the reaction AlI3* → AlI2* + I* on Al/Ni-terminated NiAl(110) precovered with 8.5 CO per nm² (0.94 nm² cell) was studied in rev-vdW-DF2, where its Al-I distance in the transition state (breaking bond) equals 3.48 Å, its magnitude of the transition state's imaginary frequency (rigid slab) equals 10 cm-1, its net Bader charge on the adsorbate in the transition state equals 0.37 e and its zero-point correction to the forward barrier equals 0.00 eV. antipolar orthorhombic (Pbca) Hf0.5Zr0.5O2 with Ce on 12.5% of the cation sites (clamped to the polar phase's (111) plane at 0% biaxial strain, in its own lowest orientation, one quasi-random Hf14Zr14Ce4O64 cell) was studied in HSE06 on r²SCAN+rVV10 geometries (remark: not checked against measurements), where its calculated band gap (counting any defect levels) equals 3.96 eV.